Task: estimate the DFT-HSE06 result for orthorhombic BaCaMg4Sb4 (space group Cmmm) (superlattice with 1/1 periodicity).
Answer: onset of strong absorption (10 per μm) 2.044 eV, reflectance at 589 nm 41.50 %, refractive index at 589 nm 4.534, extinction coefficient at 589 nm 0.614, refractive index at 193 nm 0.987 and extinction coefficient at 193 nm 2.194

Q: What does HSE06+D3 give for a sheet of PbZnSeTe (two layers, turned 180°, Se over Zn)?
A: The lattice constant a is 4.267 Å, the mean distance to the nearest neighbour is 2.683 Å, the height between the outermost atoms is 13.35 Å and the spacing of the two layers' centres is 8.371 Å.

Task: estimate the WC result for CrCoGe (space group P63/mmc).
Answer: magnetic moment 0.70 μB/atom

Task: estimate the vdW-DF2 result for orthorhombic CoCuTi (space group Cmcm).
Answer: computed band gap 0.00 eV

Q: What does DFT-PBEsol give for tetragonal FeNb2 (space group I4/mmm)?
A: The bulk modulus is 199 GPa.

Task: estimate the DFT-PBEsol result for Ir2SnPb (space group P-6m2).
Answer: volume 20.0 Å³/atom

Task: estimate the DFT-HSE06 result for monoclinic AlRe2V2W (space group Pm) (superlattice with 2/2 periodicity).
Answer: formation energy -0.11 eV/atom

Task: estimate the DFT-PBEsol result for monoclinic Co8IrRh (space group P2_1/m) (superlattice with 2/2 periodicity).
Answer: mean distance from Ir to its 12 nearest neighbours 2.539 Å and mean distance from Rh to its 12 nearest neighbours 2.538 Å

Q: What does DFT-PBEsol give for trigonal AlBa2GaH2Sn2 (space group P3m1) (superlattice with 1/1 periodicity)?
A: The formation energy is -0.55 eV/atom.

Q: What does DFT-PBEsol give for orthorhombic AlGaTe3 (space group Pmm2) (superlattice with 2/2 periodicity) (remark: doubtful)?
A: The electron effective mass is 0.37 m_e.

Q: What does DFT-HSE06 give for monoclinic AlGaInN4Sc (space group Pm) (superlattice with 1/1 periodicity) (remark: doubtful: the cells may differ in a second way, such as a distortion that only some of them made, so their differences needn't come from the stated change)?
A: The computed band gap is 2.83 eV.

Q: What does PET-OMAD-S (machine-learned potential) give for monoclinic As5P5Sb2 (space group Pc) (superlattice with 2/2 periodicity)?
A: The volume is 21.3 Å³/atom.